triclinic zinc tin oxide (ZnSn3O7) (No. 2) / r²SCAN / mass density 6.85 g/cm^3 / cohesive energy (E_coh) 4.59 eV atom⁻¹
hexagonal tungsten disulfide (WS2) (No. 190) / r2SCAN+D4 / mass density 7.23 g/cm^3 / formation energy with respect to competing phases 12 meV atom⁻¹ [experimental value: WS2 (P63/mmc): density 7.6 g/cm³]
CuZn14Al9V8N32 (P1) / r²SCAN / mass density 4.84 g/cm^3 / formation energy with respect to competing phases 20 meV atom⁻¹ / cohesive energy (E_coh) 4.74 eV atom⁻¹
rhombohedral Cu3VTe3Se (No. 160) / r2SCAN+rVV10 / mass density 6.07 g/cm^3 / formation energy with respect to competing phases 2 meV atom⁻¹ / cohesive energy (E_coh) 3.79 eV atom⁻¹
hexagonal Sc-Co compound ScCo2 (No. 194), no spin / r²SCAN / mass density 6.94 g/cm^3 / cohesive energy (E_coh) 4.62 eV atom⁻¹ / density of states at the Fermi level 0.66 per eV per atom
CsNbTeO6 (P4122) / r²SCAN / mass density 5.40 g/cm^3 / formation energy with respect to competing phases -75 meV atom⁻¹ / cohesive energy (E_coh) 5.02 eV atom⁻¹
MgHf2ON2 (P4/nmm) / r²SCAN / mass density 10.65 g/cm^3 / formation energy with respect to competing phases 99 meV atom⁻¹ / cohesive energy (E_coh) 6.65 eV atom⁻¹ / density of states at the Fermi level 0.22 per eV per atom
monoclinic titanium tantalum sulfide (TiTaS4) (No. 15) / rev-vdW-DF2 / mass density 4.95 g/cm^3 / formation energy with respect to competing phases 29 meV atom⁻¹ / density of states at the Fermi level 0.33 per eV per atom
monoclinic magnesium titanium nitride (MgTi2N3) (No. 12) / r²SCAN / mass density 4.67 g/cm^3 / formation energy with respect to competing phases -8 meV atom⁻¹ / cohesive energy (E_coh) 5.95 eV atom⁻¹ / density of states at the Fermi level 0.21 per eV per atom
monoclinic zirconium tin carbide (Zr6Sn2C) (No. 14) / r²SCAN / mass density 6.85 g/cm^3 / formation energy with respect to competing phases 136 meV atom⁻¹ / cohesive energy (E_coh) 5.86 eV atom⁻¹ / density of states at the Fermi level 0.49 per eV per atom
orthorhombic ruthenium tantalum oxide (RuTaO4) (No. 18) / r²SCAN / mass density 8.68 g/cm^3 / formation energy with respect to competing phases 64 meV atom⁻¹ / cohesive energy (E_coh) 6.46 eV atom⁻¹
monoclinic cesium carbide (CsC5) (No. 15) / r2SCAN+rVV10 / mass density 4.09 g/cm^3 / cohesive energy (E_coh) 6.61 eV atom⁻¹ / density of states at the Fermi level 0.219 per eV per atom
Mo3Zn (Pm-3n) / r²SCAN / mass density 9.78 g/cm^3 / formation energy with respect to competing phases 54 meV atom⁻¹ / cohesive energy (E_coh) 4.55 eV atom⁻¹ / density of states at the Fermi level 0.62 per eV per atom
chalcopyrite CdSiSb2 / r²SCAN / mass density 5.26 g/cm^3 / formation energy with respect to competing phases 63 meV atom⁻¹ / cohesive energy (E_coh) 2.69 eV atom⁻¹
ZnSiF6 (R-3) / r²SCAN / mass density 3.87 g/cm^3 / cohesive energy (E_coh) 4.51 eV atom⁻¹
monoclinic Be2Ge2As3P (No. 5) / r²SCAN / mass density 4.54 g/cm^3 / formation energy with respect to competing phases 3 meV atom⁻¹ / cohesive energy (E_coh) 3.68 eV atom⁻¹